According to PBEsol on r2SCAN geometries, an interstitial Al atom in CTa (Fm3̄m, no. 225) (remark: not checked against measurements) has an impurity formation energy of Al with μ_Al = E_bulk(Al) of 8.24 eV.